Calculated properties

Calculations on a Ga atom (with a share of the trapped electrons; neighbours O at 1.90, 1.94 and 2.01 Å; H at 2.07 Å; nearest metal Ga at 2.49 Å; 1.44 Å from the defect) at an O vacancy holding one H (charge -1; as H on metal; the missing O was bonded to 3 Ga; nearest metals Ga at 1.4 Å, Ga at 1.7 Å, Ga at 2.1 Å, Ga at 3.1 Å and Ga at 3.5 Å) in Ga₂O₃ in the amorphous phase with LAK ΔSCF on r²SCAN geometries (remark: not checked against measurements; a learned potential made the glass; metals trap two of the electrons; without the cell's charged background, about 0.2 eV higher per unit of positive charge) yield a Ga 2p XPS binding energy shift vs. the mean over Ga atoms in the defect-free film of -0.86 eV.
Calculations on a Ga atom (neighbours O at 1.84, 1.93, 1.96 and 1.98 Å; H at 1.71 Å; nearest metal Ga at 2.66 Å; 1.71 Å from the defect) at interstitial H (charge -1; as H on metal; nearest metals Ga at 1.7 Å, Ga at 1.8 Å, Ga at 2.7 Å, Ga at 3.2 Å and Ga at 3.2 Å) in amorphous indium gallium oxide with an atomic In:Ga ratio of 1:5 with HSE06 ΔSCF on r²SCAN geometries (remark: not checked against measurements; a learned potential made the glass; usually not the lowest form at this charge; without the cell's charged background, about 0.2 eV higher per unit of positive charge) yield a Ga 2p XPS binding energy shift vs. the mean over Ga atoms in the defect-free film of -0.34 eV.
With LAK ΔSCF on r²SCAN geometries, we obtain for a Ga atom (with a share of the trapped electrons; neighbours O at 1.84, 1.89 and 1.93 Å; nearest metal Ga at 2.39 Å; 2.46 Å from the defect) at an O vacancy holding one H (charge -1; as H on metal; the missing O was bonded to 3 Ga; nearest metals Ga at 1.9 Å, Ga at 2.0 Å, Ga at 2.5 Å, Ga at 2.9 Å and Zn at 3.0 Å) in amorphous gallium zinc oxide with an atomic Ga:Zn ratio of 5:1 (remark: not checked against measurements; a learned potential made the glass; metals trap two of the electrons; includes a lasting rearrangement of the glass; without the cell's charged background, about 0.2 eV higher per unit of positive charge) a Ga 2p XPS binding energy shift vs. the mean over Ga atoms in the defect-free film of -0.97 eV.
Calculations on a Ga atom (bonded to 5 O at 1.84 to 2.11 Å; 3.0 Å from the defect's centre; at the interface) at an O vacancy with added N (charge +3; spin moment 2 μB; 1.1 Å into the amorphous In3GaZn2O8 from the interface) in a stack of amorphous In₃GaZn₂O₈ capped with amorphous Al₂O₃ with HSE06 ΔSCF (remark: atoms' shifts narrowly missed their lab check; one small model of the interface; the mean of any spin-split line; includes a wider rearrangement of the stack; atoms move off their sites) yield an EB(Ga 2p, with defect) − EB(Ga 2p, same atom without defect) of 0.81 eV.
Calculations on a Ga atom (neighbours O at 1.83, 1.84 and 1.90 Å; H at 1.61 Å; nearest metal Zn at 2.99 Å; 1.61 Å from the defect) at an O vacancy holding one H (charge +1; as H on metal; the missing O was bonded to 2 Ga and 2 Zn; nearest metals Zn at 1.8 Å, Ga at 1.9 Å, Ga at 2.4 Å, Zn at 2.4 Å and Ga at 3.5 Å) in amorphous 1:3:6 indium-gallium-zinc oxide with LAK ΔSCF on r²SCAN geometries (remark: not checked against measurements; a learned potential made the glass; without the cell's charged background, about 0.2 eV higher per unit of positive charge) yield a Ga 2p XPS binding energy shift vs. the mean over Ga atoms in the defect-free film of 0.56 eV.
With HSE06 ΔSCF on r²SCAN geometries, we obtain for a random atom in amorphous gallium zinc oxide with an atomic Ga:Zn ratio of 2:1 (pristine structure) (remark: not checked against measurements; a learned potential made the glass) an avg. ΔBE(Ga 2p) (16 sites, vs. mean Ga BE of the defect-free film) of -0.05 eV, a lowest Ga 2p core-level shift among 16 sites, relative to the mean Ga 2p binding energy of the defect-free film of -0.50 eV, a Ga 2p binding energy minus its mean over Ga atoms in the defect-free film, highest of 16 sites of 0.30 eV, a 1-standard-deviation spread of the Ga 2p XPS chemical shift over 16 sites of 0.23 eV, an avg. ΔBE(O 1s) (64 sites, vs. mean O BE of the defect-free film) of 0.04 eV and a lowest O 1s core-level shift among 64 sites, relative to the mean O 1s binding energy of the defect-free film of -1.14 eV.
With r²SCAN ΔSCF, we obtain for a Ga atom (neighbours O at 1.78, 1.81 and 1.90 Å; H at 1.67 Å; nearest metal Ga at 3.09 Å; 1.67 Å from the defect) at an O vacancy holding one H (charge +1; as H on metal; the missing O was bonded to 2 In and 1 Ga; nearest metals Ga at 1.9 Å, In at 1.9 Å, In at 2.5 Å, Ga at 2.9 Å and Zn at 3.0 Å) in amorphous 2:3:1 indium-gallium-zinc oxide (remark: not checked against measurements; a learned potential made the glass; without the cell's charged background, about 0.2 eV higher per unit of positive charge) a Ga 2p XPS binding energy shift vs. the mean over Ga atoms in the defect-free film of 0.53 eV.
Calculations on a Ga atom (neighbours O at 1.89, 1.90, 1.92, 1.93 and 1.94 Å; nearest metal Ga at 3.03 Å; 2.58 Å from the defect) at interstitial H (charge +1; as a hydroxyl; nearest metals Ga at 2.3 Å, Ga at 2.6 Å, In at 2.7 Å, Ga at 2.8 Å and In at 3.0 Å) in amorphous In-Ga-Zn oxide (In:Ga:Zn = 1:2:1) with LAK ΔSCF on r²SCAN geometries (remark: not checked against measurements; a learned potential made the glass; without the cell's charged background, about 0.2 eV higher per unit of positive charge) yield a Ga 2p XPS binding energy shift vs. the mean over Ga atoms in the defect-free film of 0.06 eV.